Calculated properties

compound  symmetry  case  functional  remark  rigid ΔW_sep per Ag atom (doped minus pure crystal) [eV]  σ_max of the rigid traction–separation curve (estimated at the r²SCAN peak position) [GPa]  relative change in maximum cleavage stress with respect to the pristine crystal, estimated at the separation where the r²SCAN traction peaks [%]
copper (Cu)  Fm-3m  cleavage through a sheet of Ag on Cu sites in the (111) plane, Γ_Ag = 6.03 nm⁻² (1 per 3 primitive 2D cells), cell charge q = 0, cleaved between atomic planes spaced by 2.06 Å  r2SCAN+rVV10 on r2SCAN geometries  not checked against measurements  -0.42  20.9  -13.0